Simulation summary

Task: estimate the ωB97M-V/SMD//B3LYP-D4 result for the aqueous cleavage of the P-O bond of PO(OH)2-OPO(OH)2 (a cluster model of phosphosilicate glass) by HF with H3O⁺ (3 further explicit waters, etchant at 1 mol/L, its parts already together, associative path) (remark: this method missed its lab check).
Answer: Gibbs energy barrier at 25 °C (largest rise from the reactants or any minimum reached first) 77.3 kJ/mol and log10 of the Eyring rate per bond in s⁻¹ (25 °C, 1 mol/L of preassociated etchant) -0.7

Q: What does r2SCAN give for the recoil ejection of F from the surface of F-terminated Si(100)-(2×1) (one F per dimer atom) (kick 50° from the outward normal at a random open azimuth to the F atom, which has 1 F-Si bond to the surface and is outermost, 1.18 nm² cell at 0 K)?
A: The length of its F-Si bond to the surface (before the kick) is 1.61 Å and the Bader charge of the kicked F (before the kick) is -0.85 e.

Task: estimate the a collision-limit estimate on r²SCAN-D4//PBE0-D3(BJ) result for the gas-phase reaction MnCp2 → MnCp + Cp (remark: not checked against measurements; a ground state's spin is unsure).
Answer: log10 of an upper bound on the high-pressure rate constant in s⁻¹ (200 °C) -11.7, log10 of an upper bound on the high-pressure rate constant in s⁻¹ (300 °C) -6.4 and log10 of an upper bound on the high-pressure rate constant in s⁻¹ (400 °C) -2.7

Task: estimate the transition-state theory on HSE06-D3(BJ)//r²SCAN+rVV10 result for the reaction Ru(PhEt)(Et-chd) → RuC8H12* + C8H10* (Ru(PhEt)(Et-chd) = (1-ethyl-1,4-cyclohexadiene)(ethylbenzene)ruthenium) on amorphous Ta$_2$O$_5$ surface with an OH density of 4.7 nm⁻² (1.27 nm² cell, gas at 10 Pa) (remark: r2SCAN+rVV10 missed its lab check on sticking probabilities; a lower path may exist; crowded by its periodic images; one patch of a glass that a learned potential made; the saddle may be that of another motion; the slab has a lower form; with estimated vibrations).
Answer: log10 of the rate constant of the reaction from the adsorbed state in s⁻¹ (250 °C) -7.0

Q: What does PBEsol on rescaled r²SCAN geometries give for a free-standing 0.83 nm diameter [110] nanowire of Ta [Im-3m] (14 atoms per repeat, 300 K, current along the wire) (remark: not checked against measurements; functionals differ widely on its moments)?
A: The ballistic conductance is 5.98 G₀, the ballistic conductance per cross-sectional area is 0.869 ×10¹⁵ S/m², the ratio to the bulk's ballistic conductance per area is 0.485 and the ratio to the bulk's conductivity (at the same constant relaxation time) is 0.253.

Task: estimate the r²SCAN (VASP) result for Nb_Al at the (111) CTB in Al [Fm$\bar{3}$m, #225].
Answer: relaxation volume (far from the fault) 2.5 Å³

Q: What does r²SCAN+rVV10 give for one Na atom on free-standing monolayer h-BN with a single N vacancy (at the transition state for passing through)?
A: The height above the sheet's mid-plane is 0.21 Å, the Bader charge of Na is 0.81 e, the Hirshfeld moment of Na is 0.00 μB, the net spin moment is 0 μB, the shortest Na-N distance is 2.00 Å and the shortest Na-B distance is 2.28 Å.

Task: estimate the ωB97M-V//ωB97X-D3(BJ) result for gaseous C2F (name: fluoroethynyl radical).
Answer: C 2p share of the orbital emptied by vertical ionization 82 %, F 2p share of the orbital emptied by vertical ionization 11 %, share of the orbital emptied by vertical ionization that lies outside the free atoms' occupied shells 6 % and root-mean-square radius of the orbital emptied by vertical ionization 1.2 Å